Simulation summary

Calculations on a neutral Ti-on-Pd antisite in Ti2PdN (R-3m) (28-atom cell, from the pure elements) with r2SCAN+SOC (remark: doubtful: it includes the strain energy of another functional's geometry) yield an energy of formation of 0.69 eV.

With DFT-PBEsol, we obtain for the Va_{Sr}^0 defect in Ruddlesden-Popper SrGd2Al2O7 (48-atom supercell, elemental reference states) an energy of formation of 8.63 eV.

With DFT-r2SCAN, we obtain for the P_{As}^0 defect (site 2 of 7) in In8PAs7 (Pm) (32-atom supercell, elemental reference states) an energy of formation of 0.08 eV.

With PET-OMAD-S (machine-learned potential), we obtain for a neutral Hf-on-Pd antisite (site 2 of 3) in HfPd5In4 (P4/mmm) (40-atom cell, from the pure elements) an energy of formation of 1.48 eV.

Calculations on the Va_{Co}^0 defect in intermetallic BaMg2LaCo (P4/mmm) (30-atom supercell, elemental reference states) with DFT-r2SCAN yield an energy of formation of -0.25 eV.

With WC, we obtain for the Va_{O}^0 defect (next to 1 Cu and 1 Ru) in barium ruthenium copper oxide Ba3RuCu2O9 (P-3m1) (30-atom supercell, elemental reference states) (remark: doubtful: it includes the strain energy of another functional's geometry) an energy of formation of 1.66 eV.

Calculations on the Sn_{i}^0 defect in intermetallic Sr5Sn3 (Fmmm) (supercell of 32 atoms, under tin-rich conditions) with DFT-HSE06 (remark: doubtful: it includes the strain energy of another functional's geometry) yield an energy of formation of 0.54 eV.

Calculations on the Va_{Y}^0 defect in LaYSeS (R3m) (28-atom supercell, elemental reference states) with PET-OMat-S (machine-learned potential) yield an energy of formation of 1.70 eV.

Calculations on a neutral N vacancy in RbC2N2I3 (Pmmn) (32-atom cell, from the pure elements) with LAK (remark: doubtful: it includes the strain energy of another functional's geometry) yield an energy of formation of 3.91 eV.

Calculations on the Va_{Ni}^0 defect (site 4 of 5) in iron nickel silicide FeNi14Si (P4/mmm) (32-atom supercell, elemental reference states) with GAM (remark: doubtful: it includes the strain energy of another functional's geometry) yield an energy of formation of 2.21 eV.

With PET-MAD-S 1.6 (machine-learned potential), we obtain for the Sb_{As}^0 defect (site 2 of 3) in Ga8P2As3Sb3 (P3m1) (48-atom supercell, elemental reference states) an energy of formation of 0.49 eV.

With PBEsol+D3(BJ), we obtain for the Zn_{i}^0 defect in mercury zinc telluride HgZnTe2 (P1) (24-atom supercell, elemental reference states) (remark: doubtful: it includes the strain energy of another functional's geometry) an energy of formation of 0.80 eV.

With rev-vdW-DF2, we obtain for the Ta_{Nb}^0 defect (site 2 of 4) in tantalum niobium phosphide Ta3Nb5P8 (Amm2) (32-atom supercell, elemental reference states) (remark: doubtful: it includes the strain energy of another functional's geometry) an energy of formation of 0.17 eV.

Calculations on the Hg_{Zn}^0 defect in cadmium mercury zinc sulfide CdHgZn2S4 (P-42m) (32-atom supercell, elemental reference states) with DFT-PBEsol yield an energy of formation of 1.31 eV.

With r2SCAN+SOC, we obtain for the Cu_{As}^0 defect (site 1 of 3) in calcium platinum copper arsenide Ca2Pt3CuAs4 (P-4m2) (30-atom supercell, elemental reference states) (remark: doubtful: it includes the strain energy of another functional's geometry) an energy of formation of 0.51 eV.

Calculations on a neutral O vacancy in Sr3InO (Pmma) (30-atom cell, from the pure elements) with MACE-MPA-0 (machine-learned potential) yield an energy of formation of 5.60 eV.

With DFT-HSE06, we obtain for the Va_{Sn}^0 defect in intermetallic Nb5GaSn2 (C2/c) (32-atom supercell, elemental reference states) (remark: doubtful: it includes the strain energy of another functional's geometry) an energy of formation of 3.43 eV.

Calculations on the Va_{Ni}^0 defect in filled beta-Mn-type Mo3Ni2N (24-atom supercell, elemental reference states) with SevenNet-0 (machine-learned potential) yield an energy of formation of 1.72 eV.

Calculations on the Ga_{i}^0 defect in intermetallic CaAu6Ga2 (P-31m) (27-atom supercell, elemental reference states) with DFT-HSE06 (remark: doubtful: it includes the strain energy of another functional's geometry) yield an energy of formation of -0.05 eV.

With DFT-HSE06, we obtain for the Va_{Se}^0 defect (next to 2 Cu and 2 Ge) in Cu2GeSe3 (P31m) (36-atom supercell, elemental reference states) (remark: doubtful: it includes the strain energy of another functional's geometry) an energy of formation of 0.36 eV.

With DFT-HSE06, we obtain for the Va_{Zr}^0 defect (site 2 of 3) in intermetallic Zr5Ru (P4/mmm) (supercell of 24 atoms, under zirconium-rich conditions) (remark: doubtful: it includes the strain energy of another functional's geometry) an energy of formation of 3.27 eV.

With DFT-r2SCAN, we obtain for a neutral In vacancy (site 3 of 3) in In5GaP4Sb2 (C222) (24-atom cell, from the pure elements) an energy of formation of 3.70 eV.

With rVV10, we obtain for a neutral S vacancy (next to 1 Ta and 2 Zr) in TaZrS4 (P2/m) (24-atom cell, from the pure elements) an energy of formation of 3.33 eV.

With DFT-r2SCAN, we obtain for a neutral Te vacancy in NaInSeTe (Cc) (32-atom cell, from the pure elements) an energy of formation of 1.73 eV.

With PET-OMat-S (machine-learned potential), we obtain for the Va_{S}^0 defect (site 2 of 3) in Mo2V2S3Te5 (P3m1) (36-atom supercell, elemental reference states) (remark: doubtful: it includes the strain energy of another functional's geometry) an energy of formation of 1.46 eV.

With vdW-DF2, we obtain for the N_{Ga}^0 defect in hafnium gallium nitride Hf4GaN2 (P21/m) (28-atom supercell, elemental reference states) (remark: doubtful: it includes the strain energy of another functional's geometry) an energy of formation of -1.99 eV.

Calculations on a neutral vanadium-on-lanthanum antisite in lanthanum zinc vanadium oxide La2ZnVO6 (R-3) (30-atom supercell, elemental reference states) with DFT-r2SCAN yield an energy of formation of 4.78 eV.

With mBEEF, we obtain for the Sn_{i}^0 defect in barium tin oxide BaSn2O3 (C2) (36-atom supercell, elemental reference states) (remark: doubtful: it includes the strain energy of another functional's geometry) an energy of formation of 3.14 eV.

With DFT-HSE06, we obtain for the Va_{Ga}^0 defect (next to 1 Ga, 2 Ir and 2 Rh) in intermetallic La2IrRh3Ga4 (P-4m2) (30-atom supercell, elemental reference states) (remark: doubtful: it includes the strain energy of another functional's geometry) an energy of formation of 2.73 eV.

With DFT-r2SCAN, we obtain for a neutral Pd-on-Ag antisite in Pd6NiAg (P4/mmm) (32-atom cell, from the pure elements) an energy of formation of 0.01 eV.

With PET-OMat-S (machine-learned potential), we obtain for a neutral N vacancy (next to 3 Al and 1 In) in In2AlN3 (P63mc) (48-atom cell, from the pure elements) an energy of formation of 2.87 eV.

Calculations on a neutral Se vacancy (site 2 of 2) in Pb5S2Se2Te (Cm) (30-atom cell, from the pure elements) with DFT-HSE06 (remark: doubtful: it includes the strain energy of another functional's geometry) yield an energy of formation of 2.40 eV.